{"compound": "Sc2SbS", "space_group": "P63/mmc", "method": "the RPA on formation and cohesion (on r2SCAN's orbitals)", "formation energy in the random phase approximation [eV atom⁻¹]": -1.52, "RPA cohesive energy [eV atom⁻¹]": 4.85}